Computed values

When Sr<sub>6</sub>Rh<sub>2</sub>Ag in P-31m is calculated with N12, the density of states within about 0.2 eV of the Fermi level is 0.569 states/eV per atom.